First-principles data

PtTeSe, sheet / DFT-HSE06 / calculated bandgap energy 1.5 eV
bronze-phase titanium dioxide(100) surface, film thickness 11.6 Å / revPBE (remark: doubtful: it includes the strain energy of another functional's geometry) / surface energy σ 0.5 J m⁻² [expt.: TiO2 (rutile, P42/mnm): mean surface energy 2.2 J/m² (anhydrous surface)]
molybdenum chromium silicide MoCr₂Si₆ (C222), Cr_{Mo} (q = 0) defect, 36-atom cell, chemical potentials of the pure elements / TPSS (remark: doubtful: it includes the strain energy of another functional's geometry) / energy of formation 0.2 eV
platinum palladium germanide PtPdGe₂ (Pmn2₁), (010) slab, film thickness 17.4 Å / DFT-PBE / surface energy σ 1.3 J m⁻²
BiSeI (Pnma), S substituting for I, 1 in 8 / DFT (LDA) / total magnetic moment per cell 0.996 μ_B / largest local spin magnetic moment μ_spin 0.548 μ_B
ordered In₀.₄Ga₀.₆As(100) surface (I-4m2), film thickness 8.2 Å / DFT-PBEsol / electron affinity χ 4.0 eV
Pb₃Si₂C₃ (P3m1), free-standing 2D crystal, 2 ML / DFT (LDA) (remark: doubtful) / cleavage energy E_cl 0.5 J m⁻²
HgSbTe₂(11-20) surface (P-6m2), film thickness 7.7 Å / DFT-PBE / work function Φ 4.5 eV
lanthanum iron silicide LaFeSi (P4/nmm) / MACE-MPA-0 (machine-learned potential) / heat of formation -0.6 eV/atom
MgCoO2 (Pmn21), (100) surface, 6.6 Å film / PBE+U (remark: not the ground state) / net spin moment 0.8 μB/atom
NaCl-type hafnium carbide(001) surface, film thickness 9.2 Å / DFT-PBEsol / mean nearest-neighbor separation 2.254 Å / separation of the film's two opposite outermost atomic planes 6.920 Å / shortest interatomic distance d_min 2.211 Å
Al₂NP (P3m1), C_{P} defect, 1 of 9 replaced / PBE+D4 / calculated energy gap between occupied and unoccupied states 0.000 eV
Tl2O, neutral Tl vacancy in a sheet, 36-atom cell, O-rich / DFT-r2SCAN / energy of formation 0.6 eV
ilmenite-type lithium niobate(0001) surface (R-3), film thickness 4.7 Å / DFT-r2SCAN / surface energy σ 0.3 J m⁻²
wurtzite zinc oxide(10-10) surface (P6₃mc), film thickness 8.5 Å / DFT-r2SCAN / mean nearest-neighbor separation 1.905 Å / separation of the film's two opposite outermost atomic planes 6.554 Å / shortest interatomic distance d_min 1.851 Å
tsumoite (bismuth monotelluride), V_{Bi} (q = 0) defect (site 3 of 3), 36-atom cell, Bi-rich growth conditions / PBE+D3(BJ) (remark: doubtful) / energy of formation 1.8 eV
intermetallic RhCo(11-20) surface (R-3m), film thickness 7.9 Å / DFT-PBE / net spin moment 1.3 μB/atom
scandium aluminate (ScAlO₃) (C2/m), (001) slab, film thickness 19.2 Å / DFT-PBEsol / calculated bandgap energy 3.8 eV
gallium bismuthide (GaBi) (P4/nmm) / DFT (LDA) (remark: doubtful: it includes the strain energy of another functional's geometry) / heat of formation 0.1 eV/atom
CdZnSeS (R3m) / PET-OMat-S (machine-learned potential) / average volume per atom 25 Å^3/atom
ordered Ge₂.₅Si₁.₅C (Cm) / DFT-r2SCAN / lattice parameter a 19.02 Å / lattice constant b 3.615 Å / cell length c 5.134 Å / ∠(a, c) of the conventional cell 105.4 deg
intermetallic Fe₃CoPdNi(010) surface (Cm), film thickness 5.4 Å / DFT-PBEsol / surface energy σ 2.5 J m⁻²
zinc-blende germanium carbide (F-43m) / DFT-r2SCAN / Voigt–Reuss–Hill shear modulus 162.0 GPa / VRH Young's modulus 378.3 GPa / ΔE_mix vs. Fd-3m Ge and Fd-3m C 312.1 meV atom⁻¹ / VRH Poisson's ratio 0.167 / polycrystalline longitudinal sound velocity 8.292 km/s / v_t (polycrystal) 5.241 km/s
MoSSe (P-6m2), Cl substituting for Se, 1 in 8 / PBE+D3(BJ) / ΔE_sub 0.6 eV
θ-tantalum nitride(11-20) surface (P-6m2), film thickness 7.3 Å / revPBE / work function Φ 4.3 eV [expt.: TaN (phase not stated): work function 4.3 eV (film, approximate, gate metal)]
lithium cobalt arsenide LiCoAs (P4/nmm) / PET-OMat-S (machine-learned potential) / heat of formation -0.5 eV/atom
sodium bismuth oxide NaBiO₂ (C2/c) / DFT-PBE (remark: doubtful) / ε_∞ (isotropic average) 5.281 / direction-averaged n(0) 2.298
GeC₃ (P-4m2) / PET-OMat-S (machine-learned potential) / B_0 248 GPa
wurtzite magnesium telluride(11-20) surface (P6₃mc), film thickness 16.0 Å / DFT-PBEsol / mean nearest-neighbor separation 2.758 Å / separation of the film's two opposite outermost atomic planes 14.06 Å / shortest interatomic distance d_min 2.713 Å
Nb2AlN3 (C2/m), (100) surface, 9.3 Å film / DFT-PBEsol / work function Φ 3.6 eV
rock-salt potassium fluoride(001) surface, film thickness 16.3 Å / DFT-r2SCAN (remark: doubtful: it includes the strain energy of another functional's geometry) / surface energy σ 0.2 J m⁻²
platinum nickel silicide PtNiSi₂ (Pmc2₁), (010) slab, film thickness 5.7 Å / DFT-PBE (remark: doubtful: it includes the strain energy of another functional's geometry) / surface energy σ 2.1 J m⁻²